DFT results

| formula | method | remark | result |
|---|---|---|---|
| hexagonal Cd(10-10)/PuBr3-type DyCl3(001) | r2SCAN+rVV10 | this method failed a lab check: work of separation | interface separation energy 0.21 J m-2 |
| rhombohedral B(10-11)/orthorhombic Ca2Ge(100) | r2SCAN+rVV10 | - | interface separation energy 2.50 J m-2; shortest distance across the interface 2.24 Å; interfacial dipole shift 2.13 eV |
| TiN(001) on top of NbSi2(11−21) | r2SCAN+rVV10 | - | work of interfacial separation per unit area 1.91 J m-2; work of adhesion W_ad (at most 2γ_metal) 1.91 J m-2; equilibrium wetting angle θ_eq 86 deg; equilibrium interfacial distance d_0 1.98 Å |
| cubic LaAlO3(110)/cubic GaSb(110) | r2SCAN+rVV10 | - | interface separation energy 0.57 J m-2; shortest distance across the interface 1.93 Å; interfacial dipole shift -0.82 eV |
| Pbcn BiVO4(010) on P21/c La2SiO5(100) | r2SCAN+rVV10 | - | interface separation energy 1.04 J m-2; shortest distance across the interface 2.15 Å; interfacial dipole shift 1.74 eV |
| β-MoTe2(001)/monoclinic Cu2SiS3(010) | r2SCAN+rVV10 | this method failed a lab check: work of separation | interface separation energy 0.24 J m-2 |
| α-Al(100)/monoclinic Ga2O3(100) | r2SCAN+rVV10 | this method failed a lab check: work of separation | interface separation energy 0.64 J m-2 |
| Pm-3m TmMg(100) on P-6m2 NbN(10-12) | r2SCAN+rVV10 | - | interface separation energy 4.12 J m-2; shortest distance across the interface 2.19 Å; contact potential difference V_CPD -0.92 eV |
| tetragonal TlInSe2(211)/tetragonal GeO2(110) | r2SCAN+rVV10 | - | interface separation energy 0.72 J m-2; shortest distance across the interface 2.22 Å; interfacial dipole shift -0.90 eV |
| L12 NbRh3(111)/rhombohedral Al2O3(0001) | r2SCAN+rVV10 | this method failed a lab check: work of separation | interface separation energy 2.09 J m-2 |
| P21/c La2SiO5(10-1) on Pmn21 Ag3AsS4(010) | r2SCAN+rVV10 | - | interface separation energy 0.47 J m-2; shortest distance across the interface 2.22 Å; interfacial dipole shift -0.59 eV |
| hexagonal TaB2(10-12)/orthorhombic PtGeSe(010) | r2SCAN+rVV10 | this method failed a lab check: work of separation | interface separation energy 2.17 J m-2 |
| cubic CrN(100)/cubic ZnSe(110) | r2SCAN+rVV10 | - | interface separation energy 0.61 J m-2; shortest distance across the interface 2.06 Å; interfacial dipole shift -0.69 eV |
| TiO2(100) [P4_2/mnm]/chalcopyrite CaGeN2(110) | r2SCAN+rVV10 | - | interface separation energy 1.55 J m-2; shortest distance across the interface 1.81 Å; interfacial dipole shift 1.22 eV |
| tetragonal MoO2(001)/orthorhombic Sb2S3(100) | r2SCAN+rVV10 | this method failed a lab check: work of separation | interface separation energy 0.42 J m-2 |
| rhombohedral PdCoO2(0001)/tetragonal Ca3BN3(110) | r2SCAN+rVV10 | this method failed a lab check: work of separation | interface separation energy 2.48 J m-2 |